Compound; Case; Method; Remark; Oxygen-17 quadrupolar coupling C_Q [MHz]; EFG tensor asymmetry
non-crystalline In–Ga–Zn oxide with [In]:[Ga]:[Zn] = 3:2:1; "O atom (neighbours Zn at 2.09 Å (which has 3 O), In at 2.11 Å (5 O), In at 2.11 Å (5 O), In at 2.33 Å (6 O); 2.56 Å from the defect) at interstitial H (charge -1; as H on metal; nearest metals Zn at 1.6 Å, In at 1.9 Å, In at 2.8 Å, Ga at 3.1 Å and In at 3.4 Å)"; HSE06 on r2SCAN geometries; "such values missed their lab check; a learned potential made the glass; usually not the lowest form at this charge; includes a lasting rearrangement of the glass; the sign means little, as η is near 1"; -1.82; 0.96